DFT results

| Formula | System | Functional | Remark | q<sub>B</sub>(reacting Ru, TS) from Bader charge analysis [e] | q<sub>B</sub>(reacting C, TS) from Bader charge analysis [e] | q<sub>B</sub>(reacting H, TS) from Bader charge analysis [e] |
|---|---|---|---|---|---|---|
| bare Ru(0001) | reaction Ru(EtCp)2 → C14H17Ru* + H* (by C-H scission; Ru(EtCp)2 = bis(ethylcyclopentadienyl)ruthenium) at a full inhibitor layer of 1,2,4-triazole (bound by triazole → C2H3N3*; 3.8 per nm²), 1.57 nm² cell | r²SCAN+rVV10 | an unconfirmed saddle; the inhibitors move aside, over an unknown barrier | 0.15 | -0.20 | -0.09 |